Simulation summary

r²SCAN + T-matrix and Boltzmann transport predicts that the point defect C$_{\mathrm{Zn}}$ in sphalerite ZnSe (N$_{defect}$ = 1E+20 cm-3, zero defect charge) (remark: this method missed its lab check) has a phonon heat conductivity at a temperature of 200 K of 13.6 W/m-K, a phonon heat conductivity at a temperature of 400 K of 8.02 W/m-K and a phonon heat conductivity at a temperature of 600 K of 5.59 W/m-K.
PBEsol (partly with r²SCAN force constants) + T-matrix and Boltzmann transport predicts that the point defect Ni$_{\mathrm{i}}$ in cubic In$_2$O$_3$ (1 × 10^20 defects per cm^3, each with charge +2 and 2 unpaired electrons, no phonon scattering by free carriers) (remark: the same calculation in r2SCAN missed its lab check on dopants that give free carriers; the defect's scattering is probably a little low; leaves out scattering by the defect's spin or reorientation) has a phonon heat conductivity at a temperature of 200 K of 16.3 W/m-K, a phonon heat conductivity at a temperature of 400 K of 7.97 W/m-K and a phonon heat conductivity at a temperature of 600 K of 5.53 W/m-K.
HSE06 (partly with r²SCAN force constants) + T-matrix and Boltzmann transport predicts that Sn on C's site in 3C-SiC [F-43m] (charge +2, 2 unpaired electrons, no free-carrier scattering, 1e20 defects/cm³) (remark: the same calculation in r2SCAN missed its lab check on dopants that give free carriers; the defect's scattering is probably a little low; leaves out scattering by the defect's spin or reorientation; may not be converged in the phonon mesh; rough, as its electronic state depends on the k-points) has a phonon heat conductivity at a temperature of 200 K of 188 W/m-K, a phonon heat conductivity at a temperature of 400 K of 129 W/m-K and a phonon heat conductivity at a temperature of 600 K of 100 W/m-K.
PBEsol (partly with r²SCAN force constants) + T-matrix and Boltzmann transport predicts that Mg on Hf's site in monoclinic HfO2 [P21/c] (charge +1, 1 unpaired electron, no free-carrier scattering, 1e20 defects/cm³, averaged over directions) (remark: the same calculation in r2SCAN missed its lab check on dopants that give free carriers; the defect's scattering is probably a little low; leaves out scattering by the defect's spin or reorientation; the host's anharmonic force constants fit less well than usual; rough, as a distortion around the defect is nearly unstable) has a phonon heat conductivity at a temperature of 200 K of 10.7 W/m-K, a phonon heat conductivity at a temperature of 400 K of 6.56 W/m-K and a phonon heat conductivity at a temperature of 600 K of 4.90 W/m-K.
HSE06 (partly with r²SCAN force constants) + T-matrix and Boltzmann transport gives the point defect Mg$_{\mathrm{i}}$ in cubic AlP (q = +2, defect density 1×10²⁰ cm⁻³, without phonon-carrier scattering) (remark: the same calculation in r2SCAN missed its lab check on dopants that give free carriers; the defect's scattering is probably a little low) a phonon heat conductivity at a temperature of 200 K of 97.2 W/m-K, a phonon heat conductivity at a temperature of 400 K of 48.0 W/m-K and a phonon heat conductivity at a temperature of 600 K of 32.8 W/m-K.
r²SCAN + T-matrix and Boltzmann transport predicts that the point defect Ti$_{\mathrm{i}}$ in zinc-blende GaAs [F$\bar{4}$3m, #216] (1 × 10^20 defects per cm^3, each with charge +1 and 3 unpaired electrons, no phonon scattering by free carriers) (remark: this method missed its lab check on dopants that give free carriers; the defect's scattering is probably a little low; leaves out scattering by the defect's spin or reorientation) has a phonon heat conductivity at a temperature of 200 K of 40.0 W/m-K, a phonon heat conductivity at a temperature of 400 K of 21.8 W/m-K and a phonon heat conductivity at a temperature of 600 K of 15.0 W/m-K.
r²SCAN + T-matrix and Boltzmann transport gives the point defect Au$_{\mathrm{Zn}}$ in wurtzite ZnO (defect charge +1, Au in a relaxed off-site position, scattering by free carriers excluded, 1e20 defects per cm³, mean over crystal directions) (remark: this method missed its lab check on dopants that give free carriers; the defect's scattering is probably a little low; sensitive to a small gap between the defect's levels) a phonon heat conductivity at a temperature of 200 K of 36.5 W/m-K, a phonon heat conductivity at a temperature of 400 K of 20.4 W/m-K and a phonon heat conductivity at a temperature of 600 K of 13.9 W/m-K.
PBEsol (partly with r²SCAN force constants) + T-matrix and Boltzmann transport predicts that the point defect Si$_{\mathrm{O}}$ in ZnInGaO$_4$ [R3m, #160] (ordered supercell, O site with 1 Zn + 3 In neighbours, charge state +4, Si relaxed off-site (interstitial–vacancy-like), free-carrier scattering excluded, 1×10²⁰ defects cm⁻³, direction-averaged) (remark: the same calculation in r2SCAN missed its lab check on dopants that give free carriers; the defect's scattering is probably a little low; the real, disordered material conducts heat much less well; rough, as an atom is too loosely held to be harmonic) has a phonon heat conductivity at a temperature of 200 K of 14.9 W/m-K, a phonon heat conductivity at a temperature of 400 K of 8.57 W/m-K and a phonon heat conductivity at a temperature of 600 K of 6.30 W/m-K.
r²SCAN + T-matrix and Boltzmann transport gives interstitial Zn in MgO [Fm-3m] (neutral, 1e20 defects/cm³) (remark: this method missed its lab check) a phonon heat conductivity at a temperature of 200 K of 39.0 W/m-K, a phonon heat conductivity at a temperature of 400 K of 23.9 W/m-K and a phonon heat conductivity at a temperature of 600 K of 17.1 W/m-K.
PBEsol (partly with r²SCAN force constants) + T-matrix and Boltzmann transport gives the point defect Al$_{\mathrm{i}}$ in beta-Ga$_2$O$_3$ (charge state +3, free-carrier scattering neglected, defect concentration 1 × 10²⁰ cm⁻³, directionally averaged) (remark: the same calculation in r2SCAN missed its lab check on dopants that give free carriers; the defect's scattering is probably a little low) a phonon heat conductivity at a temperature of 200 K of 16.2 W/m-K, a phonon heat conductivity at a temperature of 400 K of 8.95 W/m-K and a phonon heat conductivity at a temperature of 600 K of 6.37 W/m-K.
r²SCAN + T-matrix and Boltzmann transport predicts that the point defect Co$_{\mathrm{C}}$ in C [Fd$\bar{3}$m, #227] (1 × 10^20 defects per cm^3, each with charge -2 and 3 unpaired electrons, no phonon scattering by free carriers) (remark: this method missed its lab check on dopants that give free carriers; leaves out scattering by the defect's spin or reorientation) has a phonon heat conductivity at a temperature of 200 K of 992 W/m-K, a phonon heat conductivity at a temperature of 400 K of 487 W/m-K and a phonon heat conductivity at a temperature of 600 K of 415 W/m-K.
r²SCAN + T-matrix and Boltzmann transport predicts that the point defect Sr$_{\mathrm{Si}}$ in diamond cubic Si [Fd$\bar{3}$m, #227] (charge state +1, 1 unpaired electron, off-center Sr, free-carrier scattering neglected, defect concentration 1×10²⁰ cm⁻³) (remark: this method missed its lab check on dopants that give free carriers; leaves out scattering by the defect's spin or reorientation; rough, as its spin state depends on the k-points; rough, as an atom is too loosely held to be harmonic) has a phonon heat conductivity at a temperature of 200 K of 59.1 W/m-K, a phonon heat conductivity at a temperature of 400 K of 38.3 W/m-K and a phonon heat conductivity at a temperature of 600 K of 29.7 W/m-K.
r²SCAN + T-matrix and Boltzmann transport predicts that the point defect Si$_{\mathrm{N}}$ in wurtzite AlN [P6$_3$mc, #186] (q = +1, S = 2/2, n$_{def}$ = 1×10²⁰ cm⁻³, without phonon–carrier scattering, orientational average) (remark: this method missed its lab check on dopants that give free carriers; the defect's scattering is probably a little low; leaves out scattering by the defect's spin or reorientation) has a phonon heat conductivity at a temperature of 200 K of 118 W/m-K, a phonon heat conductivity at a temperature of 400 K of 77.3 W/m-K and a phonon heat conductivity at a temperature of 600 K of 59.5 W/m-K.
r²SCAN + T-matrix and Boltzmann transport predicts that zinc vacancies in sphalerite ZnTe (q = -2, defect density 1×10²⁰ cm⁻³, without phonon-carrier scattering) (remark: this method missed its lab check on dopants that give free carriers; the defect's scattering is probably a little low; a lower structure may have been missed; this charge state may not be the stable one) has a phonon heat conductivity at a temperature of 200 K of 13.6 W/m-K, a phonon heat conductivity at a temperature of 400 K of 8.07 W/m-K and a phonon heat conductivity at a temperature of 600 K of 5.59 W/m-K.
PBEsol (partly with r²SCAN force constants) + T-matrix and Boltzmann transport predicts that interstitial Cl in zinc-blende BP [F-43m] (charge +1, no free-carrier scattering, 1e20 defects/cm³) (remark: the same calculation in r2SCAN missed its lab check on dopants that give free carriers; from a small supercell, whose images affect the defect strongly) has a phonon heat conductivity at a temperature of 200 K of 303 W/m-K, a phonon heat conductivity at a temperature of 400 K of 147 W/m-K and a phonon heat conductivity at a temperature of 600 K of 105 W/m-K.